| crystal | symmetry | functional | result |
|---|---|---|---|
| Ga2IrO6 | #58 | DFT (r2SCAN) | nearest neighbours (Ga–O) 1.92 Å; nearest neighbours (Ir–O) 1.92 Å |
| WO3 | #204 | DFT (r2SCAN) | nearest neighbours (W–O) 1.90 Å |
| Na2MgGeO4 | Pc | DFT (r2SCAN) | nearest neighbours (Ge–O) 1.76 Å; nearest neighbours (Mg–O) 1.94 Å; nearest neighbours (Na–O) 2.26 Å |
| Sm4O4Se3 | #38 | DFT (r2SCAN) | nearest neighbours (Sm–O) 2.26 Å; nearest neighbours (Se–Se) 2.47 Å |